First-principles data

At the mBEEF level, Y3RhZn2 (P4/mmm) shows an electronic DOS in a window of about ±0.4 eV centered on the Fermi energy of 0.651 states/eV per atom.
At the HSE06 level, Ba2CaPbTi4O12 (Fmm2, No. 42) shows a hole effective mass mh* harmonically averaged over directions of 2.340 m0.
At the r2SCAN-L level, Mo8Cr (I4/mmm, No. 139) (remark: doubtful: it includes the strain energy of another functional's geometry) shows a ΔEf of 0.04 eV atom⁻¹.
At the HSE06 level, a gold substitutional on molybdenum (Au_Mo) in wolframite-type nickel molybdate (P2/c, No. 13) (1-in-4 replacement) (remark: not the ground state) shows a calculated E_gap (HOMO-LUMO) of 0.986 eV, a total spin magnetic moment of the cell of 7 μB and a maximum local spin moment of 1.695 μB.
According to HSE06, an arsenic substitutional on zinc (As_Zn) in zinc aluminate spinel (1-in-4 replacement) has a lattice parameter a of 8.172 Å, an average distance from the dopant site to its 4 nearest neighbors of 2.121 Å and a change in cell volume per atom of 3.436 %.
At the SevenNet-0 (machine-learned potential) level, a neutral magnesium vacancy (V_Mg) (next to 3 Ni and 5 Rh) in Mg4Rh3Ni (R-3m, No. 166) (32 atoms per supercell, pure elements as reference) shows a defect formation energy of 3.47 eV.
According to N12-SX, LaZnPO(100) surface (P4/nmm, No. 129) (film thickness 12.0 Å) has a VBM depth below vacuum of 4.05 eV.
According to HSE12s, a sheet of Al2B4N5P (R3) (2 layers) has a calculated band gap Eg of 2.08 eV.